Q: What does TASK on r2SCAN geometries give for InGaZnO4:Nb (R3m) at a doping concentration of 4.9×10²⁰ cm⁻³ (4% of Ga replaced) (Ga and Zn ordered into separate layers, periodic C1h impurity centers in the neutral charge state, lattice vectors from r2SCAN before doping, SOC off) (remark: the same calculation in HSE06 missed its lab check)?
A: The conduction-electron optical mass m_opt is 0.443 m_0 and the plasma energy Ep without background dielectric screening is 1.75 eV.